First-principles data

hydrogenated a-SiCN containing 39 atom % H (Si36N22C28H54 supercell), reaction Si-N + NH3 → Si-NH2 + H-N of one molecule with one Si-N bond, at one 1.77 Å bond picked for a low transition state, with the attacked Si bonded to 3 N and 1 C, and the leaving N to 3 Si at angles of 118° and 122° to the bond, in the product by r²SCAN+rVV10 (remark: the glass is a bond-switching model) => leaving-group distance d(Si–N_lg) at the attacked Si 3.50 Å, distance between the attacked Si and the N of the molecule 1.69 Å, distance between the N of the molecule and the transferred H 2.55 Å, N(leaving)–H(transferred) distance 1.02 Å